DFT results

MS1 gives TaSi2C3 [P3m1] a density of states within about 0.2 eV of the Fermi level of 0.371 states/eV per atom.

PBEsol gives TiNbAl2 [Fm-3m] (remark: without LO-TO splitting) a highest zone-center phonon frequency of 309 cm-1.

PBEsol+D3(BJ) predicts that BSiPN4 [R3] (remark: doubtful: it includes the strain energy of another functional's geometry) has a formation energy of -0.99 eV/atom.

HISS gives HfZr2Ni [P4/mmm] (on the lattice of HfZr2Pd) a density of states within about 0.2 eV of the Fermi level of 0.955 states/eV per atom and a mean Fermi velocity of 2.766 10⁵ m/s.

r2SCAN+SOC gives YCdCu [I4mm] (on the lattice of YAgCu) a density of states within about 0.2 eV of the Fermi level of 0.511 states/eV per atom and a mean Fermi velocity of 4.430 10⁵ m/s.

r2SCAN predicts that ordered K0.5Na0.5AlSi [P4mm] has a lattice constant a of 4.164 Å, a lattice constant c of 8.078 Å, a density of 2.042 g/cm³ and a mean distance to the nearest neighbour of 2.781 Å.

r2SCAN+rVV10 predicts that alpha-PbO [P4/nmm] (-3% uniaxial strain along [001]) (remark: without LO-TO splitting) has a highest zone-center phonon frequency of 414 cm-1.

r2SCAN+D3(BJ) gives Ca2Nb2O7 [C2/m] (remark: doubtful) a mean electron effective mass of 2.67 m_e.